DFT-PBEsol predicts that v_In^0 (site 2 of 5) in In5GaN6 [P3m1, no. 156] (36-atom supercell) has a theoretical gap between the highest occupied and lowest unoccupied levels of 0.000 eV. r²SCANh predicts that F_i^0 in TiSn3O8 [C222, no. 21] (36-atom supercell) has a theoretical gap between the highest occupied and lowest unoccupied levels of 2.509 eV, a total spin moment ms of the cell of 1 Bohr magnetons and a largest atomic spin magnetic moment of 0.700 Bohr magnetons.